Computed values

With derived from AMSET without the carriers' screening of phonons (r²SCAN's bands fitted to HSE06's, with spin-orbit coupling), and from the phonons' Boltzmann equation (r²SCAN), we obtain for monoclinic SnW₂O₈ (space group #13) a dimensionless figure of merit at 900 K, optimised over electron concentration, with the phonon thermal conductivity scaled from 300 K of 0.056. With derived from AMSET without the carriers' screening of phonons (r²SCAN's bands fitted to HSE06's, with spin-orbit coupling), and from the phonons' Boltzmann equation (r²SCAN), we obtain for tetragonal MgHgTe₂ (space group #122) (temperature: 900, bands: hse06, carriers: electrons, doping: 19) a dimensionless figure of merit at 900 K, optimised over electron concentration, with the phonon thermal conductivity scaled from 300 K of 0.801.